compound, symmetry, case, method, remark, result, experimental value
RbMn2Te4, "P2/m, monoclinic", -, r2SCAN meta-GGA, -, volume per atom 35 Å^3/atom, -
NdBiO2Cl2, "P4mm, tetragonal", -, HSE06 hybrid DFT, 4f levels left out, theoretical E_gap 3.7 eV, -
Nb2Si, I4/mcm, -, r2SCAN meta-GGA, -, G 107 GPa; Young's modulus E 273 GPa, -
γ-TeO2, -, -, r2SCAN meta-GGA, -, D_calc 5.58 g/cm3; energy above the convex hull of competing phases -64 meV/atom; energy of cohesion 3.71 eV/atom, "TeO2 (P41212): density = 6.02 g/cm³ (298 K), cohesive energy = 241.8 kcal/mol"
Ca2Ga2Br, "P63/mmc, hexagonal", -, HSE06 hybrid DFT, -, theoretical E_gap 0.0 eV, -
Zn3TeSe2, "Cc, monoclinic", -, r2SCAN+rVV10, -, volume per atom 24 Å^3/atom, -
LiTlIn2, "Fm-3m, cubic", -, r2SCAN+rVV10, -, net magnetic moment μ 0.0 μB/atom, -
La2OSeF2, "R-3m, rhombohedral", -, HSE06 hybrid DFT, -, "lattice thermal conductivity (LTC) along the highest-LTC direction, HSE06-BTE, 300 K 3.26 W/(m K)", -
YMg2Pd5, "I4/mmm, tetragonal", -, r2SCAN meta-GGA, -, volume per atom 16 Å^3/atom, -
Ti3C2As, "P63/mmc, hexagonal", -, r2SCAN meta-GGA, -, "spread of the SC gap Δ(k) over the FS (r2SCAN, incl. any SOC correction) 33 %; intrinsic London penetration depth from r²SCAN, with any correction for spin-orbit coupling 71 nm; ξ0 (clean limit, r2SCAN + any SOC correction) 17 nm; λ⟨ω²⟩ (r2SCAN, with any SOC correction) 1328 meV²; ω_log 28.2 meV", -
(1 1 1) Ni7Al surface, "Fm-3m, cubic", -, r2SCAN meta-GGA, -, specific surface energy 2.1 J/m², -
ZnInAsSe, "R3m, rhombohedral", -, r2SCAN+rVV10, -, minimum r2SCAN+vdW frequency of the Γ-point optical and cell-doubling zone-boundary phonons 35 cm-1, -
Fe2Co3Ge, "P-3m1, trigonal", "double counting: fixed, bands: r2scan, kelvin: 600", r2SCAN+DMFT at 600 K with a fixed double counting, -, "relative change in ρ at one-tenth of the assumed scattering rate 7 %; paramagnetic-state power factor at 600 K from dynamical mean-field theory 3.2 μW/(cm K²); κel (DMFT, PM phase, T = 600 K) 9.6 W/(m K)", -
CaV2O6, "C2/m, monoclinic", -, HSE06 hybrid DFT, -, "lattice thermal conductivity along the a axis at 300 K from the Boltzmann transport equation with HSE06 2.01 W/(m K); κph,b (300 K, HSE06 BTE) 5.83 W/(m K); lattice thermal conductivity along the c axis at 300 K (BTE, HSE06) 3.08 W/(m K); thermal-conductivity-weighted median phonon mean free path at 300 K from HSE06 BTE calculations 4.5 nm; Tr(κL)/3 of the isotope-pure crystal at 300 K from the phonon Boltzmann equation with HSE06 3.60 W/(m K); 4ph share of the total scattering rate of heat-carrying phonons at 300 K (HSE06 phonon BTE) 28.4 %", -
AgGaSiO4, "R3c, rhombohedral", -, r2SCAN meta-GGA, -, net magnetic moment μ 0.0 μB/atom, -
(1 2 0) Zr3Si surface, "P42/n, tetragonal", -, r2SCAN meta-GGA, -, vacuum work function 3.6 eV, -